First-principles data

According to MS-B86bl, Ru2Co(0001) surface (P-3m1) (6.3 Å film) (remark: doubtful: it includes the strain energy of another functional's geometry) has a surface formation energy of 2.53 J m-2.